Simulation summary

R-3m CdCN2(01-12) on F-43m BP(110) by r²SCAN+rVV10 => work of separation 1.31 J/m2, shortest interatomic distance across the interface 1.56 angstrom, dipole-induced potential shift at the interface -1.68 eV